According to PBEsol, Mo_Cd in stannite-type Cu2CdSnTe4 (1/4 substitution) has an energy of substitution of 2.46 eV.

According to r2SCAN+D3(BJ)-ATM, Cd substituting for Zn in Cu2ZnSnO4 [C2/m] (1 in 4) has an energy of substitution of 0.80 eV.